Relaxed structures from a DFT study of interstitial H near the interface of Si3N4 on the polar faces of Al0.25Ga0.75N

They can include metastable forms and reference structures, such as a clean host or a free molecule. Learned potentials proposed many of the starting structures, and made any amorphous part.

A periodic cell (Al20Ga55H22N146Si50, charge +1), relaxed in r2SCAN:
293
Lattice="11.4786 0 0 -0.4415 11.4701 0 -0.3003 -0.2072 23.7841" pbc="T T T"
H 7.269 10.28 0.006
N 10.198 1.181 0.42
N 0.051 6.629 0.537
N 7.009 1.955 0.739
N 9.181 4.408 0.681
N 3.845 2.705 0.835
N 0.764 3.523 0.841
N 6.101 5.015 0.761
N 2.134 8.889 0.833
N 10.575 9.672 0.813
N 4.303 11.07 0.772
N 1.643 0.408 0.921
N 3.113 5.798 0.929
N 8.315 7.364 0.921
N 5.256 8.036 0.905
N 7.481 10.424 0.982
Al 0.424 1.674 1.343
Ga 8.736 2.513 1.258
Ga 10.153 7.85 1.337
Al 9.267 10.949 1.315
Ga 6.534 0.266 1.428
Ga 3.361 0.887 1.443
Ga 5.704 3.173 1.387
Ga 10.962 4.873 1.405
Al 4.772 6.261 1.449
Ga 1.804 7.041 1.375
Al 0.853 10.181 1.41
Ga 2.599 4.096 1.466
Ga 7.839 5.57 1.453
Ga 6.997 8.623 1.545
Ga 3.907 9.317 1.496
N 8.796 2.511 3.243
N 9.234 10.935 3.219
N 0.362 1.749 3.253
N 5.676 3.31 3.34
N 10.972 4.842 3.31
N 10.111 7.839 3.289
N 0.869 10.074 3.316
N 6.533 0.202 3.362
N 3.495 0.949 3.38
N 2.586 4.052 3.404
N 7.832 5.543 3.368
N 4.832 6.322 3.366
N 1.744 7.106 3.365
N 6.956 8.611 3.445
N 3.904 9.314 3.416
Ga 1.689 0.44 3.925
Ga 10.106 1.238 3.94
Ga 7.003 2.006 3.94
Al 3.05 5.825 3.931
Ga 10.557 9.645 3.93
Ga 3.913 2.748 3.987
Ga 0.812 3.512 3.965
Ga 9.21 4.285 3.955
Al 6.094 5.049 3.972
Ga -0.024 6.606 3.994
Ga 8.34 7.339 3.98
Al 5.223 8.072 4.014
Al 2.143 8.851 3.996
Ga 7.462 10.43 3.971
Ga 4.348 11.137 4.035
N 3.003 5.841 5.849
N 1.697 0.458 5.889
N 10.102 1.225 5.886
N 6.994 1.953 5.899
N 3.902 2.747 5.925
N 0.78 3.54 5.915
N 9.258 4.296 5.898
N 6.111 5.037 5.854
N -0.025 6.555 5.939
N 8.341 7.357 5.91
N 5.197 8.126 5.889
N 2.168 8.85 5.894
N 10.541 9.65 5.877
N 7.428 10.453 5.916
N 4.375 11.126 5.98
Al 6.552 0.209 6.534
Ga 8.768 2.496 6.516
Ga 5.674 3.256 6.537
Ga 2.575 4.047 6.524
Al 10.988 4.799 6.523
Ga 7.877 5.554 6.498
Ga 4.78 6.316 6.519
Al 1.726 7.093 6.494
Ga 10.118 7.871 6.533
Ga 6.981 8.64 6.506
Al 3.898 9.362 6.524
Ga 9.217 10.914 6.543
Ga 3.458 0.961 6.564
Ga 0.389 1.735 6.561
Ga 0.837 10.143 6.552
N 6.54 0.214 8.434
N 10.995 4.789 8.416
N 7.83 5.552 8.43
N 1.729 7.095 8.381
N 6.949 8.624 8.446
N 3.925 9.328 8.411
N 3.425 1 8.523
N 0.421 1.699 8.528
N 8.761 2.5 8.453
N 5.635 3.282 8.491
N 2.614 4.004 8.482
N 4.831 6.314 8.475
N 10.11 7.91 8.471
N 0.85 10.191 8.522
N 9.216 10.914 8.491
Ga 9.203 4.311 9.03
Al 6.111 5.031 9.05
Ga -0.036 6.602 9.028
Ga 8.318 7.358 9.015
Al 5.225 8.09 9.029
Ga 10.091 1.234 9.112
Ga 6.984 1.996 9.093
Al 3.901 2.756 9.103
Ga 0.844 3.516 9.133
Ga 3.023 5.813 9.089
Ga 2.157 8.856 9.113
Ga 7.432 10.406 9.083
Ga 4.312 11.133 9.065
Al 1.722 0.453 9.171
Ga 10.562 9.692 9.189
N 6.129 5.002 10.942
N -0.018 6.643 10.95
N 8.344 7.382 10.923
N 5.212 8.088 10.915
N 3.903 2.766 11.002
N 9.194 4.313 10.952
N 2.965 5.842 11.035
N 7.433 10.411 11.043
N 4.263 11.05 11.005
N 1.691 0.457 11.1
N 10.07 1.297 11.055
N 7.04 1.98 11.064
N 0.817 3.496 11.132
N 2.18 8.806 11.08
N 10.559 9.756 11.207
Ga 10.966 4.868 11.526
Ga 6.466 0.166 11.585
Al 8.787 2.58 11.58
Ga 5.671 3.232 11.627
Ga 7.86 5.621 11.58
Ga 4.783 6.273 11.55
Ga 10.098 7.902 11.601
Ga 6.984 8.598 11.562
Al 3.928 9.268 11.604
Ga 3.482 0.971 11.708
Al 0.352 1.709 11.657
Al 1.67 7.071 11.675
Ga 2.602 4.059 11.778
Ga 9.131 11.026 11.753
Ga 0.943 10.118 11.864
H 0.225 1.515 13.236
H 3.76 1.139 13.294
N 6.087 0 13.416
N 8.938 2.949 13.387
N 5.002 6.113 13.449
N 10.788 5.206 13.455
N 8.069 5.775 13.497
N 1.39 7.152 13.548
N 9.988 7.824 13.496
N 6.975 8.288 13.452
N 4.052 8.695 13.556
N 5.569 3.147 13.721
N 2.944 4.278 13.654
N 9.013 0.003 13.803
N 1.569 9.834 13.815
H 6.541 3.396 13.943
H -0.02 4.541 13.87
Si 9.142 4.57 13.933
H 4.257 9.632 13.946
Si 8.39 7.418 14.002
Si 5.483 7.621 14.037
Si -0.219 6.847 14.113
Si 4.549 4.659 14.201
H 0.431 2.654 14.289
Si 2.377 8.346 14.31
Si 5.583 1.341 14.426
H 9.311 10.975 14.351
Si 6.948 11.188 14.479
Si 8.824 1.725 14.564
N 0.542 3.387 15.005
N 7.242 1.388 15.138
Si 2.163 3.901 15.113
Si 0.884 10.605 15.104
N 1.514 0.807 15.374
N 10.657 10.652 15.531
N 9.195 4.328 15.604
N 3.359 2.742 15.707
N 8.457 7.859 15.714
N 4.643 0.463 15.764
N 10.077 1.841 15.778
N 5.68 7.657 15.752
N 6.581 10.182 15.788
N 4.701 4.842 15.936
N -0.389 6.803 15.872
Si 10.607 3.463 16.024
N 2.796 8.049 16.007
Si -0.112 0.815 16.124
Si 3.012 1.18 16.136
H 9.038 5.128 16.203
N 1.939 5.256 16.244
Si 7.027 8.592 16.282
Si 9.797 7.592 16.748
Si 4.362 7.931 16.741
Si 4.532 3.353 16.825
N 1.269 10.025 16.75
Si 5.252 10.864 16.762
H 6.418 2.072 16.917
Si 3.435 5.398 17.041
Si 0.493 5.76 17.002
Si -0.38 10.204 17.147
Si 2.499 9.17 17.442
N 4.236 9.576 17.387
N 11.066 4.213 17.471
N 5.691 2.377 17.573
H 6.804 6.054 17.691
N 2.583 1.351 17.787
N 10.274 8.934 17.801
N -0.159 0.32 17.86
N 9.397 6.446 17.95
N 4.05 6.701 17.947
N 6.83 0.124 18.03
N 7.077 8.771 18.003
N 3.493 4.013 18.052
H 2.011 0.622 18.183
H 8.802 2.14 18.401
N 0.601 6.757 18.444
Si 7.925 5.996 18.643
Si 7.355 10.366 18.72
Si 2.678 2.734 18.781
Si 10.061 3.898 18.907
Si 5.877 1.284 18.988
N 9.627 2.211 18.997
N 8.355 4.435 19.192
Si 10.567 6.522 19.23
N 2.098 8.862 19.189
Si 10.36 0.694 19.264
N 8.949 10.696 19.394
Si 6.486 8.119 19.549
Si 10.09 9.309 19.499
Si 4.267 6.262 19.66
N 4.958 -0.085 19.809
N 1.321 3.038 19.832
Si 1.605 7.278 19.79
N 3.851 2.282 19.941
N 10.931 4.983 19.938
N 5.433 4.884 20.012
N 2.563 5.866 20.126
N 7.488 6.866 20.101
N 4.882 7.917 20.118
N 6.429 2.448 20.238
N 9.89 7.784 20.181
N 6.614 9.755 20.161
Si 7.117 4.041 20.286
N 2.126 0.329 20.369
Si 1.692 10.071 20.429
Si 1.135 4.668 20.464
N -0.051 9.906 20.454
Si 3.764 0.735 20.645
Si 4.908 3.355 20.614
Si 4.724 9.717 20.628
Si 1.128 1.615 20.91
N 10.974 0.963 21.006
H -0.407 10.712 20.981
H 7.823 0.929 21.183
Si 8.689 7.359 21.317
N 0.704 7.383 21.41
H 0.159 8.245 21.367
N 3.106 9.868 21.531
Si 7.147 9.961 21.776
N 8.251 0.466 22.003
N 7.36 4.313 22.029
N 0.799 4.855 22.181
N 9.549 6.043 22.219
N 8.173 8.724 22.196
N 4.069 0.933 22.323
N 4.518 3.633 22.265
N 5.484 10.109 22.261
Si 9.882 1.348 22.401
N 1.679 2.307 22.398
N 10.145 3.087 22.385
H 5.475 6.131 22.384
Si -0.15 6.257 22.503
Si 8.963 4.426 22.696
H 7.614 0.812 22.752
Si 5.772 4.744 22.794
Si 4.008 10.813 22.812
Si 3.431 2.406 22.903
Si 0.411 3.386 22.908
H 1.908 8.659 23.595
H 10.244 9.445 23.573
H 7.955 7.301 23.695
H 4.979 7.88 23.668

A periodic cell (Al20Ga55H22N146Si50, net moment 1 μB), relaxed in r2SCAN:
293
Lattice="11.4786 0 0 -0.4415 11.4701 0 -0.3003 -0.2072 23.7841" pbc="T T T"
N 10.209 1.248 0.355
N 0.099 6.646 0.56
N 7.5 10.362 0.626
N 7.039 1.971 0.75
N 3.918 2.737 0.819
N 9.271 4.413 0.762
N 6.17 5.022 0.775
N 2.159 8.899 0.829
N 10.607 9.683 0.768
N 4.286 11.084 0.791
N 1.678 0.43 0.91
N 0.873 3.559 0.878
N 5.283 8.038 0.898
N 3.169 5.813 0.962
N 8.373 7.347 0.97
Ga 8.866 2.515 1.234
Al 9.223 10.943 1.154
Ga 6.601 0.12 1.288
Al 0.453 1.696 1.305
Ga 10.182 7.861 1.337
Ga 3.394 0.919 1.433
Ga 5.705 3.231 1.429
Ga 11.051 4.894 1.44
Al 4.832 6.279 1.446
Ga 1.849 7.053 1.379
Ga 7.056 8.668 1.447
Al 0.875 10.2 1.389
Ga 2.671 4.109 1.493
Ga 7.903 5.588 1.484
Ga 3.936 9.313 1.489
N 9.246 10.938 3.124
N 0.386 1.76 3.233
N 8.813 2.506 3.209
N 6.576 0.202 3.254
N 5.719 3.305 3.35
N 11.017 4.846 3.342
N 10.155 7.849 3.298
N 0.896 10.085 3.301
N 3.523 0.966 3.376
N 2.634 4.056 3.428
N 7.868 5.539 3.399
N 4.877 6.322 3.372
N 1.78 7.112 3.374
N 6.983 8.63 3.391
N 3.93 9.317 3.412
Ga 1.713 0.449 3.904
Ga 10.128 1.22 3.893
Ga 7.039 1.982 3.918
Al 3.09 5.836 3.933
Ga 8.365 7.361 3.947
Ga 10.572 9.664 3.892
Ga 7.494 10.431 3.914
Ga 3.946 2.748 4.003
Ga 0.851 3.512 3.967
Ga 9.245 4.281 3.951
Al 6.134 5.055 3.985
Ga 0.01 6.619 4.005
Al 5.265 8.083 3.99
Al 2.168 8.861 3.988
Ga 4.39 11.144 3.988
N 1.72 0.46 5.877
N 10.122 1.22 5.854
N 7.016 1.942 5.878
N 3.93 2.746 5.935
N 0.807 3.538 5.92
N 9.282 4.286 5.897
N 6.133 5.031 5.864
N 3.028 5.844 5.856
N 8.36 7.36 5.894
N 5.224 8.126 5.875
N 2.188 8.852 5.89
N 10.556 9.657 5.853
N 7.448 10.456 5.878
N 4.405 11.128 5.948
N -0.004 6.558 5.95
Al 6.576 0.201 6.52
Ga 0.406 1.732 6.547
Ga 8.791 2.486 6.504
Ga 5.703 3.249 6.539
Ga 2.599 4.049 6.528
Al 11.011 4.796 6.523
Ga 7.904 5.556 6.49
Ga 4.804 6.319 6.518
Al 1.747 7.095 6.497
Ga 10.134 7.878 6.52
Ga 7.006 8.644 6.489
Al 3.922 9.364 6.505
Ga 0.85 10.144 6.537
Ga 9.231 10.914 6.525
Ga 3.483 0.954 6.551
N 6.555 0.206 8.423
N 8.773 2.49 8.446
N 11.006 4.783 8.418
N 7.845 5.546 8.427
N 1.739 7.089 8.385
N 6.963 8.621 8.436
N 3.939 9.325 8.398
N 3.44 0.992 8.514
N 0.429 1.694 8.518
N 5.652 3.272 8.493
N 2.628 3.999 8.487
N 4.844 6.309 8.476
N 10.118 7.906 8.464
N 0.857 10.184 8.511
N 9.225 10.908 8.48
Ga 9.213 4.301 9.032
Ga -0.031 6.598 9.031
Ga 8.329 7.352 9.017
Al 5.238 8.086 9.024
Ga 10.102 1.224 9.111
Ga 6.999 1.984 9.097
Al 3.914 2.747 9.104
Ga 0.855 3.51 9.136
Al 6.124 5.025 9.052
Ga 3.034 5.809 9.097
Ga 2.167 8.852 9.107
Ga 7.444 10.399 9.086
Ga 4.327 11.127 9.064
Al 1.731 0.446 9.157
Ga 10.569 9.684 9.188
N 6.131 4.99 10.947
N 8.343 7.366 10.927
N 5.215 8.08 10.91
N 3.908 2.756 11.005
N 9.195 4.296 10.956
N 2.963 5.836 11.046
N -0.028 6.632 10.955
N 7.436 10.399 11.048
N 4.272 11.04 11.004
N 1.691 0.446 11.076
N 10.076 1.282 11.056
N 7.046 1.966 11.069
N 0.82 3.486 11.136
N 2.179 8.795 11.075
N 10.557 9.74 11.209
Ga 10.964 4.856 11.54
Ga 6.471 0.153 11.607
Al 8.793 2.562 11.592
Ga 5.675 3.217 11.635
Ga 7.864 5.605 11.596
Ga 4.786 6.268 11.556
Ga 10.089 7.891 11.627
Ga 6.986 8.583 11.572
Al 3.928 9.257 11.6
Ga 3.475 0.956 11.712
Al 0.361 1.694 11.655
Al 1.655 7.062 11.684
Ga 2.606 4.049 11.79
Ga 9.134 11.013 11.77
Ga 0.942 10.113 11.86
H 0.253 1.484 13.233
H 3.681 1.1 13.287
N 6.104 -0.002 13.442
N 8.949 2.919 13.401
N 10.772 5.189 13.467
N 8.055 5.74 13.517
N 4.998 6.111 13.454
N 9.951 7.806 13.523
N 6.965 8.271 13.459
N 4.037 8.693 13.541
N 1.348 7.15 13.558
N 5.574 3.13 13.743
N 2.947 4.269 13.672
N 9.022 -0.023 13.818
N 1.545 9.841 13.789
H -0.031 4.527 13.886
H 4.234 9.627 13.94
H 6.546 3.389 13.955
Si 9.136 4.541 13.959
Si 8.358 7.388 14.042
Si 5.468 7.624 14.052
Si 4.552 4.657 14.21
Si -0.259 6.831 14.15
H 0.449 2.633 14.311
Si 2.348 8.353 14.294
H 9.329 10.953 14.372
Si 5.629 1.33 14.475
Si 6.963 11.153 14.514
Si 8.852 1.698 14.588
N 0.547 3.384 15.008
Si 2.158 3.908 15.137
Si 0.852 10.578 15.1
N 7.273 1.363 15.177
N 1.513 0.77 15.422
N 10.621 10.625 15.512
N 9.198 4.279 15.627
N 4.655 0.472 15.781
N 10.108 1.815 15.802
N 3.346 2.758 15.752
N 5.65 7.663 15.764
N 8.395 7.781 15.764
N 6.585 10.157 15.827
N 4.71 4.847 15.942
N 11.011 6.746 15.906
N 2.771 8.061 15.963
Si 10.63 3.441 16.054
Si -0.114 0.755 16.183
Si 3.012 1.181 16.163
H 8.985 5.04 16.258
N 1.933 5.255 16.281
Si 7 8.562 16.373
Si 4.316 7.969 16.713
N 1.188 9.922 16.707
Si 4.567 3.355 16.831
Si 9.684 7.456 16.842
Si 5.263 10.854 16.806
H 6.438 2.045 16.941
Si 3.445 5.425 17.035
Si 0.467 5.765 17.036
Si -0.457 10.09 17.122
Si 2.455 9.168 17.439
N 4.183 9.598 17.367
N -0.372 4.206 17.486
N 5.685 2.336 17.571
N 2.572 1.379 17.81
H 6.794 5.532 17.839
N 10.156 8.864 17.819
N -0.151 0.193 17.873
N 3.954 6.774 17.909
N 6.824 0.064 18.101
N 3.555 4.04 18.08
N 9.26 6.288 18.053
N 7.025 8.725 18.094
H 1.971 0.668 18.205
H 9.098 2.084 18.175
N 0.465 6.824 18.437
Si 2.72 2.748 18.827
N 9.832 2.149 18.88
Si 7.844 5.637 18.864
Si 7.295 10.301 18.915
Si 5.855 1.232 19.007
Si 10.194 3.845 18.965
N 2.029 8.91 19.171
Si 10.419 0.627 19.307
Si 10.466 6.497 19.28
N 8.522 4.184 19.5
Si 10.01 9.286 19.529
N 8.932 10.684 19.457
Si 4.064 6.41 19.628
Si 6.468 8.038 19.661
N 4.964 -0.122 19.847
Si 1.451 7.374 19.776
N 1.381 3.108 19.86
N 5.047 5.02 19.851
N 3.91 2.303 19.96
N 11.005 4.997 19.971
N 2.419 5.989 20.07
N 4.803 7.923 20.138
N 6.372 2.449 20.173
N 7.389 6.681 20.17
N 9.762 7.772 20.23
N 2.154 0.378 20.371
N 6.629 9.627 20.36
N -0.093 9.932 20.436
Si 1.661 10.118 20.432
Si 5.005 3.459 20.517
Si 1.185 4.748 20.485
Si 3.802 0.749 20.665
Si 7.797 3.134 20.728
Si 4.772 9.682 20.696
Si 1.197 1.678 20.931
N 11.069 1.037 21.016
H -0.46 10.694 21.017
H 7.93 0.9 21.329
Si 8.589 7.207 21.373
N 0.629 7.476 21.422
H 0.059 8.319 21.407
N 8.461 1.731 21.534
N 3.015 9.875 21.545
H 7.979 10.897 22.146
N 4.699 3.622 22.236
N 7.502 4.161 22.161
N 0.953 4.973 22.214
N 4.117 0.931 22.346
Si 9.956 1.601 22.304
N 9.616 6.02 22.257
H 5.682 6.074 22.318
N 1.795 2.391 22.402
N 7.907 8.292 22.412
Si 7.07 9.756 22.381
N 5.338 9.979 22.357
N 10.378 3.261 22.467
Si -0.11 6.299 22.517
Si 9.097 4.461 22.798
Si 5.934 4.705 22.802
Si 3.914 10.768 22.823
Si 3.542 2.445 22.871
Si 0.579 3.505 22.945
H 6.702 1.795 23.511
H 10.33 9.415 23.53
H 1.934 8.666 23.59
H 7.998 7.404 23.708
H 4.982 7.899 23.66

A periodic cell (Al20Ga55H22N146Si50, net moment 1 μB), relaxed in r2SCAN:
293
Lattice="11.4786 0 0 -0.4415 11.4701 0 -0.3003 -0.2072 23.7841" pbc="T T T"
N 10.224 1.215 0.424
N 0.06 6.617 0.531
N 7.488 10.354 0.629
N 9.182 4.379 0.686
N 6.985 1.953 0.778
N 6.108 4.999 0.771
N 2.13 8.876 0.835
N 10.582 9.658 0.775
N 4.261 11.057 0.803
N 1.656 0.403 0.93
N 3.847 2.699 0.854
N 0.805 3.534 0.857
N 5.254 8.018 0.91
N 3.125 5.791 0.958
N 8.336 7.322 0.957
Ga 8.827 2.483 1.226
Al 9.213 10.925 1.18
Ga 6.574 0.103 1.303
Al 0.432 1.669 1.33
Ga 10.15 7.836 1.324
Ga 5.649 3.209 1.429
Ga 10.972 4.865 1.397
Ga 1.804 7.029 1.373
Ga 7.03 8.649 1.45
Al 0.848 10.175 1.401
Ga 3.366 0.88 1.465
Ga 2.605 4.093 1.489
Ga 7.852 5.558 1.458
Al 4.786 6.261 1.454
Ga 3.907 9.29 1.503
N 9.222 10.92 3.14
N 8.785 2.492 3.208
N 6.55 0.184 3.267
N 0.366 1.745 3.25
N 10.972 4.831 3.309
N 10.124 7.832 3.288
N 0.869 10.067 3.311
N 3.498 0.945 3.399
N 5.683 3.292 3.352
N 2.595 4.044 3.426
N 7.833 5.522 3.38
N 4.842 6.308 3.376
N 1.747 7.097 3.371
N 6.957 8.613 3.393
N 3.903 9.301 3.423
Ga 1.687 0.432 3.92
Ga 10.102 1.21 3.897
Ga 7.01 1.972 3.917
Ga 9.21 4.268 3.944
Al 3.056 5.822 3.934
Ga 8.337 7.34 3.941
Ga 10.546 9.644 3.897
Ga 7.47 10.415 3.921
Ga 3.911 2.737 4.005
Ga 0.812 3.504 3.965
Al 6.102 5.04 3.981
Ga -0.023 6.598 3.992
Al 5.238 8.067 3.994
Al 2.141 8.844 3.994
Ga 4.367 11.127 4.002
N 1.698 0.451 5.889
N 10.1 1.214 5.858
N 6.994 1.937 5.88
N 3.906 2.741 5.938
N 0.781 3.534 5.918
N 9.259 4.282 5.892
N 6.112 5.025 5.861
N 3.006 5.837 5.856
N -0.025 6.548 5.942
N 8.339 7.352 5.889
N 5.204 8.118 5.878
N 2.168 8.844 5.894
N 10.536 9.648 5.857
N 7.428 10.448 5.883
N 4.386 11.12 5.959
Al 6.557 0.197 6.523
Ga 8.77 2.483 6.503
Ga 5.681 3.244 6.538
Ga 2.576 4.044 6.528
Al 10.988 4.792 6.521
Ga 7.882 5.55 6.488
Ga 4.784 6.312 6.518
Al 1.726 7.088 6.496
Ga 10.114 7.868 6.517
Ga 6.986 8.636 6.49
Al 3.903 9.356 6.51
Ga 0.831 10.135 6.543
Ga 9.213 10.908 6.526
Ga 3.463 0.949 6.557
Ga 0.385 1.727 6.55
N 6.542 0.209 8.426
N 8.76 2.495 8.445
N 10.993 4.786 8.417
N 7.831 5.549 8.426
N 1.729 7.091 8.384
N 6.949 8.623 8.437
N 3.926 9.325 8.404
N 3.427 0.993 8.52
N 0.417 1.695 8.522
N 5.639 3.276 8.493
N 2.615 4.001 8.487
N 4.833 6.311 8.476
N 10.107 7.908 8.462
N 0.846 10.185 8.516
N 9.213 10.911 8.481
Ga 9.201 4.306 9.03
Ga -0.039 6.601 9.028
Ga 8.317 7.356 9.013
Al 5.226 8.088 9.029
Ga 10.089 1.229 9.111
Ga 6.986 1.989 9.097
Al 3.902 2.75 9.105
Ga 0.843 3.512 9.135
Al 6.112 5.029 9.054
Ga 3.025 5.811 9.096
Ga 2.157 8.855 9.113
Ga 7.431 10.403 9.085
Ga 4.315 11.128 9.068
Al 1.719 0.447 9.164
Ga 10.559 9.688 9.187
N 8.34 7.382 10.923
N 5.211 8.089 10.916
N 3.902 2.763 11.004
N 9.192 4.313 10.955
N 6.127 5.002 10.95
N 2.966 5.843 11.043
N -0.021 6.645 10.952
N 7.43 10.411 11.047
N 4.267 11.049 11.008
N 1.685 0.452 11.087
N 10.066 1.296 11.056
N 7.04 1.978 11.068
N 0.817 3.495 11.135
N 2.179 8.809 11.082
N 10.555 9.755 11.208
Ga 10.965 4.869 11.533
Ga 6.465 0.166 11.607
Al 8.785 2.58 11.589
Ga 5.669 3.227 11.637
Ga 7.859 5.625 11.593
Ga 4.784 6.277 11.568
Ga 10.092 7.903 11.612
Ga 6.982 8.597 11.571
Al 3.928 9.268 11.613
Ga 3.472 0.966 11.714
Al 0.352 1.705 11.656
Al 1.667 7.073 11.682
Ga 2.604 4.058 11.789
Ga 9.128 11.026 11.765
Ga 0.939 10.119 11.874
H 0.231 1.504 13.233
H 3.694 1.112 13.29
N 6.094 0.012 13.441
N 8.934 2.953 13.396
N 10.786 5.214 13.459
N 8.069 5.786 13.51
N 5.007 6.126 13.468
N 9.98 7.833 13.508
N 6.973 8.301 13.461
N 1.385 7.162 13.552
N 4.049 8.707 13.565
N 5.571 3.145 13.732
N 2.95 4.286 13.664
N 9.015 0.002 13.818
N 1.55 9.841 13.826
H 6.545 3.394 13.946
H -0.023 4.548 13.88
Si 9.141 4.578 13.943
Si 8.383 7.435 14.031
H 4.25 9.643 13.957
Si -0.223 6.857 14.126
Si 5.486 7.637 14.066
Si 4.554 4.665 14.217
H 0.441 2.654 14.304
Si 2.371 8.357 14.324
H 9.316 10.981 14.372
Si 5.607 1.345 14.472
Si 6.953 11.182 14.514
Si 8.833 1.728 14.578
N 0.546 3.401 15.004
Si 2.167 3.908 15.127
Si 0.864 10.608 15.124
N 7.258 1.392 15.167
N 1.503 0.81 15.396
N 9.202 4.336 15.61
N 10.641 10.656 15.56
N 3.36 2.741 15.713
N 8.45 7.88 15.744
N 4.655 0.469 15.79
N 10.087 1.851 15.782
N 5.686 7.682 15.778
N 6.587 10.195 15.834
N 4.707 4.836 15.948
N -0.389 6.819 15.879
Si 10.615 3.471 16.033
N 2.795 8.063 16.012
Si 3.012 1.18 16.148
Si -0.121 0.814 16.164
H 9.053 5.138 16.209
N 1.942 5.262 16.261
Si 7.029 8.612 16.366
Si 4.54 3.343 16.839
Si 9.8 7.611 16.77
Si 4.357 7.942 16.762
N 1.251 10.022 16.758
Si 5.267 10.871 16.824
H 6.429 2.06 16.963
Si 0.488 5.773 17.019
Si 3.44 5.394 17.058
Si -0.394 10.208 17.185
N 4.223 9.586 17.405
N 11.072 4.224 17.474
Si 2.489 9.182 17.455
N 5.685 2.361 17.598
H 6.831 6.015 17.591
N 2.587 1.352 17.797
N 10.258 8.94 17.839
N -0.17 0.323 17.892
N 4.048 6.702 17.95
N 9.404 6.452 17.954
N 6.819 0.106 18.118
N 3.503 4.005 18.062
N 7.054 8.78 18.09
H 2.013 0.627 18.199
H 8.756 2.158 18.491
N 0.577 6.776 18.454
Si 7.915 5.98 18.584
Si 2.696 2.728 18.802
Si 10.059 3.905 18.91
Si 7.296 10.351 18.922
Si 5.861 1.276 19.045
N 9.636 2.225 18.997
N 8.348 4.428 19.161
N 2.065 8.881 19.181
Si 10.341 0.703 19.313
Si 10.545 6.544 19.262
Si 10.031 9.318 19.541
N 8.931 10.709 19.452
Si 6.475 8.102 19.65
Si 4.251 6.271 19.67
N 1.348 3.063 19.841
Si 1.593 7.299 19.784
N 4.972 -0.108 19.883
N 10.936 4.991 19.941
N 3.869 2.252 19.959
N 5.4 4.888 20.029
N 2.547 5.881 20.104
N 7.45 6.766 20.058
N 6.422 2.498 20.233
N 9.809 7.789 20.225
N 4.848 7.873 20.159
Si 7.097 4.106 20.274
N 2.114 0.346 20.36
N 6.607 9.675 20.358
Si 1.646 10.085 20.427
Si 1.151 4.692 20.457
N -0.092 9.918 20.471
Si 4.909 3.349 20.627
Si 3.756 0.701 20.681
Si 4.756 9.668 20.705
Si 1.141 1.641 20.913
N 10.999 1.024 21.013
H -0.439 10.727 21.001
H 7.746 1.712 21.268
Si 8.613 7.212 21.334
H 0.128 8.257 21.348
N 0.677 7.398 21.386
N 2.998 9.861 21.533
N 8.262 1.281 22.038
N 7.378 4.346 22.03
H 7.993 0.281 22.116
N 0.892 4.904 22.181
N 9.594 5.989 22.207
N 4.55 3.599 22.292
N 4.058 0.897 22.366
Si 9.891 1.528 22.368
N 1.712 2.329 22.405
N 10.274 3.203 22.424
H 5.445 6.127 22.404
N 7.892 8.271 22.379
Si 7.031 9.722 22.394
N 5.288 9.898 22.382
Si -0.132 6.255 22.486
Si 9 4.427 22.702
Si 5.783 4.75 22.797
Si 3.884 10.734 22.837
Si 3.438 2.387 22.917
Si 0.486 3.448 22.92
H 6.704 1.752 23.535
H 10.308 9.407 23.536
H 1.906 8.646 23.597
H 7.969 7.354 23.699
H 4.943 7.885 23.673
